Calculations on a Hf$_2$MnB$_2$(101) slab [P4/mbm, No. 127] (7.3 Å film) with SevenNet-l3i5 (machine-learned potential) yield a surface energy σ of 2.9 J/m². Calculations on the (11-20) surface of Sr2Au2PAs [P-6m2] (8.8 Å film) with PBEsol yield a surface energy σ of 0.9 J/m². With MACE-MPA-0 (machine-learned potential), we obtain for a CoPtNi$_2$Si$_5$(11-20) slab [P3m1, No. 156] (5.6 Å film) a surface energy σ of 1.4 J/m². Calculations on a CoPd$_4$Ni$_3$(11-20) slab [P3m1, No. 156] (6.6 Å film) with r2SCAN yield a surface energy σ of 1.8 J/m². With LDA, we obtain for the (100) surface of Cs2AgF4 [I4/mmm] (11.1 Å film) a surface energy σ of 0.4 J/m². With PBEsol, we obtain for a Mg$_2$Y$_6$C(001) slab [C2/m, No. 12] (11.4 Å film) a surface energy σ of 1.0 J/m². With HSE06, we obtain for a Sn$_6$AsTe$_3$S$_2$(010) slab [C2/m, No. 12] (6.4 Å film) (remark: doubtful: it includes the strain energy of another functional's geometry) a surface energy σ of 0.3 J/m². Calculations on a MgAl$_2$B$_6$(10-10) slab [P6/mmm, No. 191] (4.5 Å film) with MS-B86bl (remark: doubtful: it includes the strain energy of another functional's geometry) yield a surface energy σ of 2.7 J/m². With PET-OMat-S (machine-learned potential), we obtain for a HfZr$_3$Sb$_2$P$_2$(11-20) slab [P3m1, No. 156] (9.5 Å film) a surface energy σ of 1.4 J/m². Calculations on a La$_3$ZnIn$_2$(110) slab [P4/mmm, No. 123] (8.0 Å film) with r2SCAN+SOC (remark: doubtful: it includes the strain energy of another functional's geometry) yield a surface energy σ of 0.9 J/m². With PBEsol, we obtain for a MgLa$_2$HfO$_6$(11-20) slab [R-3, No. 148] (8.6 Å film) (remark: doubtful: the reference from which the result counts may be unsound) a surface energy σ of 1.1 J/m². With vdW-DF2, we obtain for a BaCa$_3$Pd(10-10) slab [P6$_3$/mmc, No. 194] (7.0 Å film) (remark: doubtful: it includes the strain energy of another functional's geometry) a surface energy σ of 0.3 J/m².